## the aqueous cleavage of the Ge-O bond of GeF3-OSiH3 (a cluster model of SiGe's oxide) by HCl, 3 further explicit waters, etchant at 1 mol/L, its parts already together, an alternative to the lowest path found, associative path
LC-ωPBE-D3(BJ)/SMD//B3LYP-D4 results
remark: this method missed its lab check; rough, as a constrained structure stands in for a saddle
Gibbs energy barrier at 25 °C (largest rise from the reactants or any minimum reached first): 37.1 kJ/mol

## aqueous-phase reaction of NH$_2$O⁻ with Ge(GeH$_3$)(OH)$_2$-GeH$_3$ (Ge cluster model) that breaks the Ge-Ge bond, extra explicit waters: 3, etchant: 1 M, mechanism: associative
ωB97M-V/SMD//B3LYP-D4 results
remark: this method missed its lab check; ωB97M-V's barriers for Ge and SiGe are far above those from measured etch rates
Gibbs energy barrier at 25 °C (largest rise from the reactants or any minimum reached first): 71.9 kJ/mol
log10 of the Eyring rate per bond in s⁻¹ (25 °C, 1 mol/L of etchant): 0.2
log10 of the second-order Eyring rate constant per bond in L mol⁻¹ s⁻¹ (25 °C, dilute limit): 0.5

## aqueous cleavage of the Si-Si bond of Si(NH2)3-SiH3 (a cluster model of silicon-rich nitride) by HF, plus 3 explicit H2O, etchant conc. 1 M, proceeding associatively on a path other than the lowest found
ωB97M-V/C-PCM//B3LYP-D4 results
remark: this method missed its lab check
Gibbs energy barrier at 25 °C (largest rise from the reactants or any minimum reached first): 82.9 kJ/mol

## F⁻-assisted Ge–Si hydrolysis step in the aqueous etching of SiGe (modeled by the GeH$_2$(SiH$_3$)-SiH$_3$ cluster), 1 M etchant, +3 explicit H2O, direct reaction, no adduct formed
r²SCAN-D4/SMD//B3LYP-D4 results
remark: this method missed its lab check; rough, as its top isn't a saddle; ωB97M-V's barriers for Ge and SiGe are far above those from measured etch rates
Gibbs energy barrier at 25 °C (largest rise from the reactants or any minimum reached first): 176.0 kJ/mol
log10 of the Eyring rate per bond in s⁻¹ (25 °C, 1 mol/L of etchant): -18.0

## aqueous-phase scission of the silicon–nitrogen bond in Si(CH$_3$)(OH)$_2$-NHSiH$_3$ (a molecular model for SiCN) by the HF$_2$⁻ ion, extra explicit waters: 3, etchant: 1 M, mechanism: associative
LC-ωPBE-D3(BJ)/SMD//B3LYP-D4 results
remark: this method missed its lab check; ωB97M-V's Si-N barriers are far below those from measured etch rates
Gibbs energy barrier at 25 °C (largest rise from the reactants or any minimum reached first): 66.3 kJ/mol
log10 of the Eyring rate per bond in s⁻¹ (25 °C, 1 mol/L of etchant): 1.2

## Si-N bond-breaking reaction in wet etching of silicon nitride by aqueous HF plus H$_3$O⁺ (cluster model Si(OH)$_3$-NHSiH$_3$), reactants plus 3 explicit H2O, preformed etchant complex conc. 1 M, associative mechanism
r²SCAN-D4/SMD//B3LYP-D4 results
remark: this method missed its lab check; ωB97M-V's Si-N barriers are far below those from measured etch rates
Gibbs energy barrier at 25 °C (largest rise from the reactants or any minimum reached first): 27.3 kJ/mol
log10 of the Eyring rate per bond in s⁻¹ (25 °C, 1 mol/L of preassociated etchant): 8.0

## aqueous cleavage of the Si-Si bond of Si(OSiH3)(SiH3)(OH)-SiH3 (a cluster model of silicon with oxygen) by HF, extra explicit waters: 3, etchant: 1 M, mechanism: associative
ωB97M-V/C-PCM//B3LYP-D4 results
remark: this method missed its lab check
Gibbs energy barrier at 25 °C (largest rise from the reactants or any minimum reached first): 84.2 kJ/mol
log10 of the Eyring rate per bond in s⁻¹ (25 °C, 1 mol/L of etchant): -2.0

## the aqueous cleavage of the Si-O bond of Si(OSiH3)2(OH)-OSiH3 (a cluster model of SiO2) by water (helped by NH4⁺), 3 further explicit waters, etchant at 1 mol/L, associative path
PBE0-D3(BJ)/SMD//B3LYP-D4 results
remark: this method missed its lab check
Gibbs energy barrier at 25 °C (largest rise from the reactants or any minimum reached first): 84.9 kJ/mol
log10 of the Eyring rate per bond in s⁻¹ (25 °C, 1 mol/L of etchant): -2.1

## the aqueous cleavage of the Si-N bond of Si(CH3)3-NHSiH3 (a cluster model of SiCN) by water (helped by H3PO4), 3 further explicit waters, etchant at 1 mol/L, an alternative to the lowest path found, associative path
LC-ωPBE-D3(BJ)/SMD//B3LYP-D4 results
remark: this method missed its lab check; ωB97M-V's Si-N barriers are far below those from measured etch rates
Gibbs energy barrier at 25 °C (largest rise from the reactants or any minimum reached first): 50.0 kJ/mol

## aqueous H$_2$O$_2$/H$_3$O⁺ oxidation of the Ga-P bond in the GaP model cluster Ga(OH)$_2$(H$_2$O)-PH$_2$, 3 extra explicit H2O, preassociated etchant at 1 mol/L, multistep oxidation
ωB97M-V/SMD//B3LYP-D4 results
remark: this method missed its lab check; probably too high, as this functional overestimates saddles with a long O-O bond; the metal has fewer neighbors than in many solids, so may react far more easily than its film; the metal may hold too few waters; ωB97M-V's barriers on metals are below measured ones
Gibbs energy barrier at 25 °C (largest rise from the reactants or any minimum reached first): 109.2 kJ/mol
log10 of the Eyring rate per bond in s⁻¹ (25 °C, 1 mol/L of preassociated etchant): -6.3

## aqueous cleavage of the Si-O bond of Si(CH3)3-OSi(OH)3 (a cluster model of a silylated oxide or low-k film) by HF, extra explicit waters: 3, etchant: 1 M, mechanism: associative
DLPNO-CCSD(T)/CBS//B3LYP-D4 plus ωB97M-V/SMD solvation results
remark: this method missed its lab check
Gibbs energy barrier at 25 °C (largest rise from the reactants or any minimum reached first): 126.6 kJ/mol
log10 of the Eyring rate per bond in s⁻¹ (25 °C, 1 mol/L of etchant): -9.4

## aqueous-phase reaction GeH(SiH$_3$)$_2$-GeH$_3$ + HF$_2$⁻ (Ge–Ge cleavage, SiGe cluster model), 1 M etchant, +3 explicit H2O, direct reaction, no adduct formed
ωB97M-V/C-PCM//B3LYP-D4 results
remark: this method missed its lab check; ωB97M-V's barriers for Ge and SiGe are far above those from measured etch rates
Gibbs energy barrier at 25 °C (largest rise from the reactants or any minimum reached first): 163.5 kJ/mol
log10 of the Eyring rate per bond in s⁻¹ (25 °C, 1 mol/L of etchant): -15.9

## Si-O bond-breaking step in wet etching of low-k SiCOH (modeled by the Si(OSiH$_3$)(CH$_3$)$_2$-OSiH$_3$ cluster) by H$_3$PO$_4$ in water, 1 M etchant, +3 explicit H2O, direct reaction, no adduct formed
LC-ωPBE-D3(BJ)/SMD//B3LYP-D4 results
remark: this method missed its lab check
Gibbs energy barrier at 25 °C (largest rise from the reactants or any minimum reached first): 91.7 kJ/mol
log10 of the Eyring rate per bond in s⁻¹ (25 °C, 1 mol/L of etchant): -3.3

## aqueous-phase water attack on the H-rich nitride or polysilazane model cluster SiH$_3$-NHSiH$_3$ with rupture of the Si–N bond, in pure water, 3 extra waters treated explicitly, associative pathway other than the most favorable one found
PBE0-D3(BJ)/SMD//B3LYP-D4 results
remark: this method missed its lab check; ωB97M-V's Si-N barriers are far below those from measured etch rates
Gibbs energy barrier at 25 °C (largest rise from the reactants or any minimum reached first): 97.3 kJ/mol

## Si–N bond cleavage in Si(NH$_2$)$_2$(OH)-NHSiH$_3$ (a silicon nitride cluster model) by OH⁻ with N(CH$_3$)$_4$⁺ in aqueous solution, reactants plus 3 explicit H2O, preformed etchant complex conc. 1 M, associative mechanism
r²SCAN-D4/SMD//B3LYP-D4 results
remark: this method missed its lab check; ωB97M-V's Si-N barriers are far below those from measured etch rates
Gibbs energy barrier at 25 °C (largest rise from the reactants or any minimum reached first): 62.2 kJ/mol
log10 of the Eyring rate per bond in s⁻¹ (25 °C, 1 mol/L of preassociated etchant): 1.9

## aqueous cleavage of the Si-Sb bond of SiH2(OH)-SbH2 (a cluster model of antimony-doped silicon) by HF, extra explicit waters: 3, etchant: 1 M, mechanism: associative
DLPNO-CCSD(T)/CBS//B3LYP-D4 plus ωB97M-V/SMD solvation results
remark: this method missed its lab check
Gibbs energy barrier at 25 °C (largest rise from the reactants or any minimum reached first): 70.6 kJ/mol
log10 of the Eyring rate per bond in s⁻¹ (25 °C, 1 mol/L of etchant): 0.4